First-principles data

We ran HSE06-D3//r²SCAN+rVV10 on BuSH adsorbed on amorphous SiO2 with 4.1 Si-CH3 per nm² (coverage 0.69 per nm², intact) (remark: not checked against measurements; one small patch, and a learned potential made the glass) and found that its adsorption energy, negative when adsorption is favourable is -0.72 eV.